Crystal & Symmetry & Method & Magnetisation [T] & Spin polarisation at Fermi level [%] \\
\hline
AgGeSeS$_2$ & C2/m & r²SCAN+rVV10 & 0.044 & -43 \\
Bi$_6$AuO$_{12}$ & R$\bar{3}$ & r2SCAN & 0.040 & -56 \\